Computed values

Task: estimate the r²SCAN result for Ir3Ag (#221) (remark: doubtful: it includes the strain energy of another functional's geometry).
Answer: energy of mixing from Ir and Ag in the Fm-3m structure 486.6 meV/atom